Al1 Mn1 Pt1 Ru1 (F-43m)
functional: r2SCAN+SOC
density of states within about 0.2 eV of the Fermi level: 0.526 states/eV per atom
largest spin moment on one atom: 3.696 μB
largest orbital moment on one atom, in size: 0.038 μB

Al2 Co3 Ga1 (P4/mmm)
functional: DFT-r2SCAN
density of states within about 0.2 eV of the Fermi level: 0.463 states/eV per atom

Ga1 Si2 Y2 (P4/mbm)
functional: LDA (VWN)
remark: doubtful: the k-mesh, or the interpolation on it, may be too coarse
density of states within about 0.2 eV of the Fermi level: 0.402 states/eV per atom

Ni1 Pd1 Sn1 (I4/mmm)
functional: WC
density of states within about 0.2 eV of the Fermi level: 0.695 states/eV per atom

As1 Ga4 N3 (P3m1)
functional: DFT-PBEsol
density of states within about 0.2 eV of the Fermi level: 0.154 states/eV per atom

Nb1 Ti5 (P-62m)
functional: DFT (LDA)
density of states within about 0.2 eV of the Fermi level: 1.581 states/eV per atom

Ba1 Ge3 Pd1 (I4mm)
functional: optB88-vdW
density of states within about 0.2 eV of the Fermi level: 0.414 states/eV per atom

B2 RhGa (Pm-3m)
functional: DFT-HSE06
density of states within about 0.2 eV of the Fermi level: 0.231 states/eV per atom
mean Fermi velocity: 6.826 10⁵ m/s

Ir1 Mo1 Nb1 Ti1 (F-43m)
functional: DFT-HSE06
density of states within about 0.2 eV of the Fermi level: 0.367 states/eV per atom
mean Fermi velocity: 2.894 10⁵ m/s

Cr1 La1 Si2 (Cmcm)
functional: HSE12s
remark: not the ground state
density of states within about 0.2 eV of the Fermi level: 0.358 states/eV per atom
spin polarisation near the Fermi level: 15.49 %
largest spin moment on one atom: 4.046 μB

B3 In2 Sb5 (R3m)
functional: DFT-r2SCAN
remark: doubtful
density of states within about 0.2 eV of the Fermi level: 0.374 states/eV per atom

Ba1 Ca2 Mg1 (Fm-3m)
functional: DFT-HSE06
density of states within about 0.2 eV of the Fermi level: 0.594 states/eV per atom
shear modulus (Hill average): 9.45 GPa
Young's modulus (Hill average): 23.73 GPa
elastic constant C11: 23.03 GPa
elastic constant C12: 12.74 GPa
elastic constant C44: 14.19 GPa

Al1 Ba2 O6 Ru1 (Fm-3m), +4.5% shear strain between [110] and [001]
functional: DFT-PBEsol
remark: not the ground state
density of states within about 0.2 eV of the Fermi level: 0.252 states/eV per atom
spin polarisation near the Fermi level: 41.09 %
largest spin moment on one atom: 1.456 μB
energy relative to the unstrained cell: 9.487 meV/atom
shear stress: 5.586 GPa

Mo1 N2 Nb1 (Pnnm)
functional: DFT-PBEsol
density of states within about 0.2 eV of the Fermi level: 0.441 states/eV per atom
shear modulus (Hill average): 198.6 GPa
Young's modulus (Hill average): 502.4 GPa
Poisson's ratio (Hill average): 0.265
longitudinal speed of sound in a polycrystal: 8.381 km/s
transverse speed of sound in a polycrystal: 4.740 km/s

Al5 Nb3 (Cmmm)
functional: DFT-r2SCAN
density of states within about 0.2 eV of the Fermi level: 0.455 states/eV per atom
shear modulus (Hill average): 78.11 GPa
Young's modulus (Hill average): 198.4 GPa
Poisson's ratio (Hill average): 0.270
longitudinal speed of sound in a polycrystal: 6.851 km/s
transverse speed of sound in a polycrystal: 3.845 km/s

A15 Nb3Bi
functional: DFT-PBEsol
density of states within about 0.2 eV of the Fermi level: 0.454 states/eV per atom
shear modulus (Hill average): 74.46 GPa
Young's modulus (Hill average): 195.6 GPa
elastic constant C11: 311.1 GPa
elastic constant C12: 106.8 GPa
elastic constant C44: 60.14 GPa